* bare Ta(110) slab, surface Ta atom (bonded to H and 10 Ta, and to N and Si of the adsorbate; 0.2 Å above the adsorbate-free surface's top heavy atom) beside reacted trisilylamine (split into H3NSi3 (on Ta) and 6 × H (on Ta)), adsorption density 0.81 nm⁻²: r2SCAN+rVV10 (remark: other products may be lower) bonded Ta–H distance 2.06 Å, minimum Ta–Ta bond length 2.88 Å, d_max(Ta–Ta) 3.56 Å, interatomic distance of the Ta-N bond (substrate to adsorbate) 2.28 Å, interatomic distance of the Ta-Si bond (substrate to adsorbate) 2.72 Å